Calculated properties

| compound | case | functional | remark | result |
|---|---|---|---|---|
| amorphous SiO₂ with 4.1 OH/nm² | bis(ethylcyclopentadienyl)ruthenium adsorbed on a full inhibitor layer of (dimethylamino)dimethyl(octyl)silane (bound by SiMe2(nOct)(NMe2) + H* → SiC10H23* + C2H7N; 2.8 per nm²), in-plane cell area 1.45 nm² | transition-state theory on HSE06-D3(BJ)//r²SCAN+rVV10 | not checked against measurements; one patch of a glass that a learned potential made; the slab has a lower form; with estimated vibrations | Arrhenius E_a for molecular desorption at 250 °C 0.97 eV; decadic logarithm of the molecular desorption rate constant in s⁻¹ at 150 °C 6.7; decadic logarithm of the molecular desorption rate constant in s⁻¹ at 250 °C 8.9; decadic logarithm of the molecular desorption rate constant in s⁻¹ at 350 °C 10.4 |
| clean TiN (100) facet | reaction Si2Cl6 → SiCl3* + SiCl3* at a full inhibitor layer of butanethiol (bound by BuSH → C4H9S* + ½ H2; 5.6 per nm²), less one molecule per cell,, in-plane cell area 1.78 nm² | rev-vdW-DF2//r²SCAN+rVV10 | not checked against measurements; from a constrained structure, not a true saddle; the reference layer relaxed to a lower form | transition-state energy relative to the separated reactants 3.04 eV; activation barrier relative to the adsorbed state 3.45 eV; ΔE_TS = E_TS(with inhibitor) − E_TS(without inhibitor), best site on each surface 5.33 eV |
| a-Si₃N₄ with 4.3 NH₂/nm² and 4.3 NH/nm² | reaction NH2* + OctPO3H2 → C8H18O3P* + NH3 (OctPO3H2 = octylphosphonic acid), lateral cell area 2.33 nm², under 10 Pa of gas | transition-state theory on rev-vdW-DF2//r²SCAN+rVV10 | not checked against measurements; its edge-sharing tetrahedra may be unusually reactive; one patch of a glass that a learned potential made; other bonds change too; the slab has a lower form | decadic logarithm of the rate constant for release of the gaseous product from the surface in s⁻¹ at 250 °C 10.8 |
| bare W(110) | reaction Mo(NMe2)4 → Mo(NMe2)3* + NMe2* (Mo(NMe2)4 = tetrakis(dimethylamido)molybdenum) at a full inhibitor layer of aniline (bound by aniline → C6H6N* + ½ H2; 2.7 per nm²), less one molecule per cell,, 1.48 nm² cell | r²SCAN+rVV10 | not checked against measurements | energy of the adsorbed products relative to the separated reactants -0.76 eV |